DFT results

the monoclinic lead sesquioxide(010) surface (No. 14) (5.8 Å film) was studied in GGA-PBE, where its calculated lowest direct bandgap equals 1.248 eV.
Within MACE-MPA-0 (machine-learned potential), a neutral Zr vacancy defect in orthorhombic ZrTiSi2 (No. 26) (32-atom cell, from the pure elements) is found to have a formation energy of 3.51 eV.